DFT results

- HCO on the γ-TiAl(110) surface terminated by Al: r2SCAN+rVV10//rev-vdW-DF2 (remark: the same calculation in rev-vdW-DF2 missed its lab check; some starts fell apart, so it may be short-lived; the slab's lower magnetic state isn't used) formation energy w.r.t. CH4(g) + H2O(g) + H2(g) 0.97 eV
- F_i in a-In-Zn-O (In:Zn = 5:1), site where it relaxes to a fluoride ion in charge state -1, F coordinated to two In atoms at 2.14 and 2.21 Å, E_F at the CBM, relative to ½F2: HSE06 (remark: a learned potential made the glass; not checked against measurements; one site in one model) E_f (q = -1) -2.82 eV